DFT results

Q: What does a mean-field microkinetic model on r2SCAN+rVV10//rev-vdW-DF2 (worse than guessing on published processes) give for Ru(acac)3-based thermal ALD of ruthenium on ruthenium (10-15) with O2 as the reactant gas (doses: 10 Pa for 2 s then 100 Pa for 10 s, with 5 s purges, acac: acetylacetonate) (remark: this model missed its lab check; every site acts as a step edge in the model; the precursor already loosens a ligand as it lands; the model has no sink for the precursor's carbon, so any that stays limits growth; saturation is unsure, as dense layers rebuild the surface; no growth of Ru, with solid RuO2 favoured; that may be false, as this functional puts deposition too far uphill)?
A: The net growth per cycle (GPC) of Ru at 100 °C is 0.00 atoms/nm².

Q: What does a mean-field microkinetic model on RPBE//rev-vdW-DF2 (worse than guessing on published processes) give for thermal ALD of RuSi on Ru/Si-terminated CsCl-type RuSi(110) from Ru(C6H6)(chd), then SiH3N(CH3)2 (doses: 10 Pa for 2 s then 100 Pa for 10 s, with 5 s purges, chd: 1,3-cyclohexadiene) (remark: this model missed its lab check; growth from the precursor alone may be false; the model has no sink for the precursor's carbon, so any that stays limits growth; no growth of RuSi; that may be false, as this functional puts deposition too far uphill)?
A: The net growth per cycle (GPC) of Ru at 300 °C is 0.00 atoms/nm², the net growth per cycle (GPC) of Si at 300 °C is 0.00 atoms/nm², the net growth per cycle (GPC) of Ru at 400 °C is 0.00 atoms/nm² and the net growth per cycle (GPC) of Si at 400 °C is 0.00 atoms/nm².